Within WC, LaYSc2Sb2 (Imma) (remark: doubtful: it includes the strain energy of another functional's geometry) is found to have an energy of mixing from YScSb and LaScSb in the P4/nmm structure of 16.34 meV/atom.